1. Sn2Ca5Ge2Te3 (space group P4/mmm, no. 123), (111)-oriented surface: r2SCAN surface energy σ 0.43 J/m2